First-principles data

r2SCAN predicts that the point defect Al_Mg (site 1 of 3) in SrMg6Ga2 (P4/mmm, no. 123) (substituted fraction x = 1/24) has a substitution energy of 0.05 eV.

optPBE-vdW predicts that Co substituting for Ni in Sr2NiCuSb2 (P-6m2) (1 in 4) (remark: doubtful) has a density of states within about 0.4 eV of the Fermi level of 0.470 states/eV per atom.

r2SCAN gives the neutral point defect C_i in Re4Al11 (P-1, no. 2) (30-atom supercell) a largest shift of a host atom of 0.297 Å.

PBEsol predicts that a neutral Ga vacancy in VFeCoGa (F-43m) (32-atom cell, from the pure elements) has a formation energy of 2.67 eV.

r²SCAN+SOC predicts that In3Al2N4As(11-20) (R3m, no. 160) (thickness t = 3.5 Å) has an electron affinity of 3.82 eV.

MACE-MPA-0 (machine-learned potential) predicts that Cd2Zn3S4Se (I-4m2, no. 119) has a volume of 23.2 Å³/atom.

PBEsol predicts that the neutral point defect Zn_Ni (site 1 of 2) in MnNi6Zn (P-6m2, no. 187) (24-atom supercell) has a mean outward shift of the defect site's first shell of neighbours of 0.020 Å and a largest shift of a host atom of 0.049 Å.

r²SCAN+rVV10 predicts that the (001) surface of Ru5Rh (C2/m) (8.5 Å film) has a calculated band gap of 0.00 eV.

PBEsol predicts that TaNb (R-3m, no. 166) has a density of states within about 0.4 eV of the Fermi level of 0.914 states/eV per atom and an energy of mixing from Nb and Ta in the Fd-3m structure of -27.91 meV/atom.

rVV10+SOC gives a 2D sheet of NpO2F2 (R-3m, no. 166) (3L) a largest spin moment on one atom of 0.893 μB and a largest orbital moment on one atom, in size of 1.870 μB.

r²SCAN+D3(BJ) gives the point defect Sb_Te in Bi2STeCl2 (P3m1, no. 156) (25% Sb substitution) a lattice constant a of 4.098 Å.

HSE06 predicts that CaPt2GeSi(100) (P4/nmm, no. 129) (thickness t = 12.7 Å) (remark: doubtful: it includes the strain energy of another functional's geometry) has a surface energy of 0.89 J/m2.